crystal & system & theory & remark & result \\
\hline
substrate-free HfO$_{2}$ film with a thickness of 8 cation layers, cut parallel to the (011) plane of the polar Pca21 crystal & P ∥ c, 1 NH$_{3}$(ads) per face, 37 Å² cell & PBEsol on r2SCAN+rVV10 geometries & not checked against measurements; includes the effect of the field from its faces' net charge; it may have no barrier to the lower form; rough, as the bare film leaves this phase; only metastable & energy change from the bare film (per NH3 taken up, negative if favorable) -0.378 eV \\
substrate-free ZrO$_{2}$ film with a thickness of 12 cation layers, cut parallel to the (011) plane of the polar Pca21 crystal & polar c axis, 1 O²⁻ moved from the negative face to the positive face per 1×2 surface supercell of 76 Å² & LDA on r2SCAN+rVV10 geometries & not checked against measurements; rough, as the bare film leaves this phase & energy change from the bare film (per pair of charges put on the faces, negative if favorable) 1.441 eV \\
substrate-free Hf$_{0.5}$Zr$_{0.5}$O$_{2}$ film with a thickness of 8 cation layers, cut parallel to the (011) plane of the polar Pca21 crystal & P ∥ c, alternating Hf/Zr planes, 3 H$_{2}$O(ads) per face and 1 H⁺ moved (P+ face → P− face) per 37 Å² & r2SCAN on r2SCAN+rVV10 geometries & not checked against measurements; rough, as the bare film leaves this phase & energy change from the bare film (per cell, taking up H2O, negative if favorable) -7.152 eV \\
a free-standing (0001) film of 3 cation layers cut from wurtzite (P63mc) AlN & 2×2 cell, with 1 × (N³⁻ added on the positive face and N³⁻ taken off on the negative face) per 33 Å² cell & LDA on r2SCAN+rVV10 geometries & not checked against measurements; unsure, as the film's gap is nearly or fully closed in r2SCAN+rVV10; rough, as the bare film leaves this phase & energy change from the bare film (per pair of charges put on the faces, negative if favorable) 6.167 eV \\
a free-standing (0001) film of 4 cation layers cut from wurtzite (P63mc) GaN & 2×2 cell, with 3 × (OH⁻ added on the positive face and H⁺ added on the negative face) per 35 Å² cell & r2SCAN+rVV10 & not checked against measurements; rough, as the bare film leaves this phase & energy change from the bare film (per pair of charges put on the faces, taking up H2O, negative if favorable) -3.458 eV \\
a free-standing (0001) film of 4 cation layers cut from hexagonal (P-3m1) La2O3 & indexed on a 3.9 × 3.9 × 6.1 Å cell, 2×2 cell, with 7 H2O taken up on each face per 53 Å² cell & LDA on r2SCAN+rVV10 geometries & the same calculation in r2SCAN+rVV10 missed its lab check; the film left that phase as it relaxed, and what it became depends on the search; the phase may yet survive in DFT & energy change from the bare film (per H2O taken up, negative if favorable) -1.445 eV \\